First-principles data

Crystal & Symmetry & System & Method & Remark & Result & experiment \\
\hline
V$_6$CoCu & P-6m2, No. 187 & - & WC & doubtful: it includes the strain energy of another functional's geometry & formation enthalpy 0.16 eV atom⁻¹ & - \\
GeSiO4 & C2 & -0.8% biaxial strain in the (001) plane & LDA & - & computed band gap 4.36 eV & - \\
VSiC$_2$ & P3m1, No. 156 & - & r2SCAN & - & elastic stiffness constant C$_{33}$ 396.4 GPa; elastic stiffness constant C$_{44}$ 74.12 GPa; Poisson's ratio (Voigt–Reuss–Hill average) 0.290; longitudinal wave speed c$_L$ in a polycrystal 9.580 km s⁻¹; transverse sound velocity v$_t$ of the polycrystalline aggregate 5.208 km s⁻¹; Θ$_D$ (elastic) 780.4 K & - \\
cubic zinc(II) sulfide & - & ε_[111] = +0.8%, uniaxial & WC & - & computed direct band gap 2.005 eV & unstrained ZnS (cubic, F-43m): band gap = 3.8 eV (single crystal) \\